compound, symmetry, system, functional, remark, lowest optical phonon at the zone centre (negative if imaginary) [cm⁻¹]
Ag6AlBi, Pmm2, -, PET-MAD-S 1.6 (machine-learned potential), -, 43.52
Ba2ZrTaO6, P4/mmm, -, DFT (PBEsol), -, 93.18
TiSi, Cmmm, -1% biaxial strain in the (001) plane, DFT (PBE), -, 134.0
InGa4P3As2, R3m, -, DFT (PBEsol), -, 42.85
RuIrGeSi, P4mm, +1% isotropic strain within the (001) plane, SevenNet-l3i5 (machine-learned potential), -, -34.99
CsNaTa2O6, P4/mmm, -, SevenNet-l3i5+D3(BJ) (machine-learned potential), -, -107.6
Fe3Ni6GeSi2, P-3m1, -, MACE-MPA-0 (machine-learned potential), -, 43.92
1T-SnSe2, P-3m1, -, revPBE+D3(BJ), -, 134.6
BN, P-6m2, +2% isotropic strain within the (0001) plane, DFT-LDA, -, 56.23
hcp Co, -, -3% isotropic strain within the (0001) plane, SevenNet-l3i5 (machine-learned potential), -, 134.7
La2MgGe3Si3, Amm2, -, SevenNet-0 (machine-learned potential), doubtful: it relaxed to a cell whose proportions differ from the given one's by over 8%, -108.7
InGa5P6, Cm, -, GFN1-xTB (tight binding), -, 56.60